According to r2SCAN ΔSCF on r2SCAN+rVV10 geometries, a B atom (bonded to O and 3 Ir of the surface) of reacted BH3 (split into B (on Ir and O), 2 × H (on Ir) and OH (with O from the slab, with no bond to the surface)) on Ir(111) with one fcc-bound O atom per four top-layer Ir atoms (2×2 periodicity) (adsorbate coverage of 0.98 per nm²) (remark: its lab check passed, but had no case like this; other products may be lower) has a core-level B 1s binding energy (from the Fermi level, calibrated to one measured line) of 189.79 eV. At the PBEsol ΔSCF on r2SCAN+rVV10 geometries level, a B atom (in BF2; bonded to 2 F, and to C of the surface) of reacted BF3 (split into CH3BF2 (with CH3 from the slab, with no bond to the surface) and F (on Si)) on CH3-terminated amorphous SiO2 (4.1 Si-CH3 nm⁻²) (adsorbate coverage of 0.69 per nm²) (remark: its lab check passed, but had no case like this; one small patch, and a learned potential made the glass; other products may be lower) shows a core-level B 1s binding energy (from the vacuum level of the adsorbate-free surface, calibrated to one measured line) of 198.52 eV. At the r2SCAN ΔSCF on r2SCAN+rVV10 geometries level, a B atom (bonded to 2 Cl, and to 2 Cu of the surface) of intact adsorbed BCl2 on bare Cu(111) surface (adsorbate coverage of 1.14 per nm²) (remark: its lab check passed, but had no case like this) shows a core-level B 1s binding energy (from the Fermi level, calibrated to one measured line) of 190.17 eV. At the PBEsol ΔSCF on r2SCAN+rVV10 geometries level, a B atom (bonded to 3 Cl) of intact adsorbed BCl3 on bare RuAl(110) (coverage 1.00 per nm²) (remark: its lab check passed, but had no case like this; at best metastable, as a reacted form is lower) shows a core-level B 1s binding energy (from the Fermi level, calibrated to one measured line) of 191.72 eV. According to RPBE ΔSCF on r2SCAN+rVV10 geometries, a B atom (bonded to 3 H, and to 3 Ru of the surface) of intact adsorbed BH3 on (2×2)-O_hcp/Ru(0001) at θ_O = 0.25 (adsorbate coverage of 0.99 per nm²) (remark: its lab check passed, but had no case like this; at best metastable, as a reacted form is lower) has a core-level B 1s binding energy (from the Fermi level, calibrated to one measured line) of 188.72 eV. According to r2SCAN ΔSCF on r2SCAN+rVV10 geometries, a B atom (bonded to 4 H, and to Si of the surface) of intact adsorbed BH3 on H-terminated Si(100)-(2×1) (one H per dimer atom) (adsorbate coverage of 0.85 per nm²) (remark: its lab check passed, but had no case like this) has a core-level B 1s binding energy (from the vacuum level of the adsorbate-free surface, calibrated to one measured line) of 192.99 eV. At the HSE06 ΔSCF on r2SCAN+rVV10 geometries level, a B atom (bonded to 3 Br, and to O of the surface) of intact adsorbed BBr3 on hydroxylated α-Al2O3(0001) (15.3 bridging OH/nm²) (adsorbate coverage of 0.73 per nm²) (remark: its lab check passed, but had no case like this; a bond of the surface opens) shows a core-level B 1s binding energy (from the vacuum level of the adsorbate-free surface, calibrated to one measured line) of 196.86 eV. At the r2SCAN ΔSCF on r2SCAN+rVV10 geometries level, a B atom (bonded to 3 F, and to O of the surface) of intact adsorbed BF3 on bare amorphous InGaZnO4 (coverage 0.86 per nm²) (remark: its lab check passed, but had no case like this; one small patch, and a learned potential made the glass) shows a core-level B 1s binding energy (from the vacuum level of the adsorbate-free surface, calibrated to one measured line) of 199.85 eV. According to r2SCAN ΔSCF on r2SCAN+rVV10 geometries, a B atom (bonded to 3 O) of gaseous trimethoxyborane (B(OMe)3) (isolated gas-phase molecule) has a core-level B 1s binding energy (from the vacuum level, calibrated to one measured line) of 197.83 eV, a core-level B 1s binding-energy shift (relative to B bonded to 3 Cl in gaseous BCl3) of -2.15 eV, an initial-state part of the B 1s shift (relative to B bonded to 3 Cl in gaseous BCl3) of -2.92 eV and a final-state (screening) part of the B 1s shift (relative to B bonded to 3 Cl in gaseous BCl3) of 0.77 eV. At the r2SCAN ΔSCF on r2SCAN+rVV10 geometries level, a B atom (bonded to 3 Br) of gaseous boron tribromide (BBr3) (isolated gas-phase molecule) shows a core-level B 1s binding energy (from the vacuum level, calibrated to one measured line) of 199.28 eV, a core-level B 1s binding-energy shift (relative to B bonded to 3 Cl in gaseous BCl3) of -0.70 eV, an initial-state part of the B 1s shift (relative to B bonded to 3 Cl in gaseous BCl3) of -0.08 eV and a final-state (screening) part of the B 1s shift (relative to B bonded to 3 Cl in gaseous BCl3) of -0.62 eV. At the PBEsol ΔSCF on r2SCAN+rVV10 geometries level, a B atom (bonded to 3 F, and to 3 Mo of the surface) of intact adsorbed BF3 on bare Mo(110) surface (adsorbate coverage of 0.89 per nm²) (remark: its lab check passed, but had no case like this) shows a core-level B 1s binding energy (from the Fermi level, calibrated to one measured line) of 192.81 eV.